Within r2SCAN meta-GGA, CuIrNbMg (space group No. 216) is found to have a wavelength of the dip in reflectivity of 500 nm and a dip reflectance of 49 %.

ScZr8 (space group I4/mmm) was studied in r2SCAN meta-GGA, where its unscreened free-electron (Drude) plasma energy equals 4.57 eV, its minimum principal-axis bare plasma energy ħω_p,min equals 4.41 eV, its energy of the lowest-lying plasmon equals 7.81 eV, its negative of the ratio of the real to the imaginary part of the permittivity at 633 nm equals 0.32, its solar energy absorption of an opaque layer equals 36 % and its visible transmittance T_vis at a film thickness of 10 nm equals 27 %.